DFT results

Calculations on a Si atom (bonded to 1 O at 1.65 Å and 3 Si at 2.35 to 2.54 Å; 1.4 Å from the defect's centre; 0.9 Å into the Si from the interface) at an O vacancy (charge 0; 0.4 Å into the Si from the interface) in a stack of compressively strained SiO2/Si(001) (1.5% biaxial) with PBEsol ΔSCF on HSE06 geometries (remark: atoms' shifts narrowly missed their lab check; one small model of the interface; the frozen core made Si's shifts 12% too large in test molecules) yield a core-level Si 2p binding-energy shift (relative to the mean line inside the Si without the defect) of 1.04 eV, an initial-state part of the Si 2p shift (relative to the mean line inside the Si without the defect) of 0.81 eV and a final-state (screening) part of the Si 2p shift (relative to the mean line inside the Si without the defect) of 0.23 eV.